Computed values

Crystal & Space group & Functional & Excess of the least direct gap over the band gap by DD-r2SCANH [eV] \\
\hline
KF$_{3}$ & No. 166 & DD-r2SCANH & 0.00 \\
KH$_{3}$C$_{2}$O$_{6}$ & No. 148 & DD-r2SCANH & 0.01 \\